First-principles data

binary-encounter-Bethe (BEB) theory on Hartree-Fock orbitals with an ωB97M-V threshold predicts that gaseous GaMe2Br (name: bromodimethylgallium) (remark: not checked against measurements) has a total electron-impact ionization cross section at 10 eV of 0.0330 Å², a total electron-impact ionization cross section at 12 eV of 0.595 Å², a total electron-impact ionization cross section at 15 eV of 2.08 Å², a total electron-impact ionization cross section at 20 eV of 5.23 Å², a total electron-impact ionization cross section at 30 eV of 9.21 Å² and a total electron-impact ionization cross section at 50 eV of 12.3 Å². binary-encounter-Bethe (BEB) theory on Hartree-Fock orbitals with an ωB97M-V threshold predicts that gaseous AlBr3(thf) (name: tribromo(tetrahydrofuran)aluminium) (remark: not checked against measurements) has a total electron-impact ionization cross section at 10 eV of 0.0216 Å², a total electron-impact ionization cross section at 12 eV of 0.998 Å², a total electron-impact ionization cross section at 15 eV of 4.20 Å², a total electron-impact ionization cross section at 20 eV of 9.92 Å², a total electron-impact ionization cross section at 30 eV of 17.6 Å² and a total electron-impact ionization cross section at 50 eV of 23.7 Å². binary-encounter-Bethe (BEB) theory on Hartree-Fock orbitals with an ωB97M-V threshold predicts that gaseous HfCp2F2 (name: bis(cyclopentadienyl)difluorohafnium) (remark: not checked against measurements; Hartree-Fock's electronic state may differ from DFT's) has a total electron-impact ionization cross section at 10 eV of 0.352 Å², a total electron-impact ionization cross section at 12 eV of 1.56 Å², a total electron-impact ionization cross section at 15 eV of 3.29 Å², a total electron-impact ionization cross section at 20 eV of 8.02 Å², a total electron-impact ionization cross section at 30 eV of 16.0 Å² and a total electron-impact ionization cross section at 50 eV of 23.2 Å². binary-encounter-Bethe (BEB) theory on Hartree-Fock orbitals with an ωB97M-V threshold gives gaseous CoF (name: cobalt monofluoride) (remark: not checked against measurements; Hartree-Fock's electronic state may differ from DFT's; a ground state's spin is unsure; spin-contaminated) a total electron-impact ionization cross section at 10 eV of 0.175 Å², a total electron-impact ionization cross section at 12 eV of 0.450 Å², a total electron-impact ionization cross section at 15 eV of 0.799 Å², a total electron-impact ionization cross section at 20 eV of 1.55 Å², a total electron-impact ionization cross section at 30 eV of 2.70 Å² and a total electron-impact ionization cross section at 50 eV of 3.72 Å². binary-encounter-Bethe (BEB) theory on Hartree-Fock orbitals with an ωB97M-V threshold predicts that gaseous ReCl2 (name: rhenium dichloride) (remark: not checked against measurements; Hartree-Fock's electronic state may differ from DFT's) has a total electron-impact ionization cross section at 10 eV of 0.0660 Å², a total electron-impact ionization cross section at 12 eV of 0.350 Å², a total electron-impact ionization cross section at 15 eV of 1.78 Å², a total electron-impact ionization cross section at 20 eV of 4.68 Å², a total electron-impact ionization cross section at 30 eV of 8.22 Å² and a total electron-impact ionization cross section at 50 eV of 10.9 Å². binary-encounter-Bethe (BEB) theory on Hartree-Fock orbitals with an ωB97M-V threshold predicts that gaseous SiCpF3 (name: (cyclopentadienyl)trifluorosilane) (remark: not checked against measurements) has a total electron-impact ionization cross section at 10 eV of 0.184 Å², a total electron-impact ionization cross section at 12 eV of 0.626 Å², a total electron-impact ionization cross section at 15 eV of 1.48 Å², a total electron-impact ionization cross section at 20 eV of 3.69 Å², a total electron-impact ionization cross section at 30 eV of 8.35 Å² and a total electron-impact ionization cross section at 50 eV of 12.9 Å². binary-encounter-Bethe (BEB) theory on Hartree-Fock orbitals with an ωB97M-V threshold gives gaseous InH2(hmds) (name: (bis(trimethylsilyl)amido)dihydridoindium) (remark: not checked against measurements) a total electron-impact ionization cross section at 10 eV of 0.316 Å², a total electron-impact ionization cross section at 12 eV of 0.986 Å², a total electron-impact ionization cross section at 15 eV of 3.49 Å², a total electron-impact ionization cross section at 20 eV of 10.5 Å², a total electron-impact ionization cross section at 30 eV of 20.2 Å² and a total electron-impact ionization cross section at 50 eV of 28.2 Å². binary-encounter-Bethe (BEB) theory on Hartree-Fock orbitals with an ωB97M-V threshold predicts that gaseous SbCl2 (name: antimony dichloride) (remark: not checked against measurements) has a total electron-impact ionization cross section at 10 eV of 0.238 Å², a total electron-impact ionization cross section at 12 eV of 0.579 Å², a total electron-impact ionization cross section at 15 eV of 1.99 Å², a total electron-impact ionization cross section at 20 eV of 4.71 Å², a total electron-impact ionization cross section at 30 eV of 8.04 Å² and a total electron-impact ionization cross section at 50 eV of 10.4 Å².